Simulation summary

According to DFT-HSE06, In4P2AsSb [#115] (under an applied pressure of 2 GPa) has a calculated band gap of 0.59 eV. According to DFT-HSE06, Ga2O3 [#160] has a calculated band gap of 3.78 eV. In the lab, Ga2O3 (β, C2/m) shows a band gap of 4.6 eV. According to r²SCAN+rVV10, HfZrS4 [P-3m1] (+4.5% biaxial strain in the (0001) plane, other dimensions held) has a calculated band gap of 1.44 eV. According to r²SCAN+rVV10, wurtzite AlN [#186] has a calculated band gap of 4.92 eV. In experiments on it, the band gap is 6.2 eV (2H, direct). According to PW91, ZnTiIr2 [Fm-3m] has a calculated band gap of 0.00 eV. According to DFT-r2SCAN, defect chalcopyrite CdGa2S4 has a calculated band gap of 2.72 eV. Measurements on it find a band gap of 3.44 eV (single crystal, photoelectric measurements). At the DFT-PBEsol level, murashkoite (FeP) ((001) biaxial strain, ε = -1%) (remark: not the ground state) shows a calculated band gap of 0.00 eV. At the r²SCAN+rVV10 level, CoNi [#166] shows a calculated band gap of 0.00 eV. According to DFT (LDA), a freestanding sheet of SbGaSe2Te (biaxially strained in plane by +0.5%) (remark: doubtful: the gap is so narrow that the bands may be crossed or inverted) has a calculated band gap of 0.03 eV. At the DFT-PBEsol level, WRu2 [Fd-3m] shows a calculated band gap of 0.00 eV. According to DFT-r2SCAN, ordered Cd0.1Zn0.9 [#38] (under an applied pressure of 2.5 GPa) has a calculated band gap of 0.00 eV. At the DFT-r2SCAN level, W3TiS6Se2 [#156] shows a calculated band gap of 0.00 eV.